Calculated properties

* bare Al(111), ordered monolayer of the carboxylic acid C7H6O2 (R-COOH → RCOO* + ½ H2, R = phenyl), 3.63 molecules per nm², 1 per cell: BEEF-vdW on rev-vdW-DF2 geometries (remark: not checked against measurements) work function of the surface without the monolayer 4.29 eV
* clean Ir(111), ordered monolayer of the alcohol C12H26O (R-OH → RO* + ½ H2, R = dodecyl), molecular coverage 5.24 nm⁻², 1 per periodic cell: BEEF-vdW on rev-vdW-DF2 geometries (remark: not checked against measurements) work function of the surface without the monolayer 5.72 eV